DFT results

Q: What does harmonic transition-state theory on RPBE//rev-vdW-DF2 give for the surface dissociation step O2(ad) → 2 O(ad) on rhodium(111) with a pre-existing chlorine coverage of 4.0 atoms per nm² (in-plane cell area 1.01 nm²)?
A: The log10 of the forward rate coefficient in s⁻¹ at 200 °C is 10.5, the log10 of the forward rate coefficient in s⁻¹ at 300 °C is 10.9, the log10 of the forward rate coefficient in s⁻¹ at 400 °C is 11.2 and the log10 of the site-normalized backward rate constant in s⁻¹ at unit coverages, 300 °C is -6.6.

Q: What does harmonic transition-state theory on RPBE//rev-vdW-DF2 give for the reaction CHC* → CH* + C* on Ru(0001) precovered with 3.9 CN per nm² (in-plane cell area 1.02 nm²)?
A: The log10 of the forward rate coefficient in s⁻¹ at 200 °C is 1.9, the log10 of the forward rate coefficient in s⁻¹ at 300 °C is 3.8, the log10 of the forward rate coefficient in s⁻¹ at 400 °C is 5.1 and the log10 of the site-normalized backward rate constant in s⁻¹ at unit coverages, 300 °C is 3.9.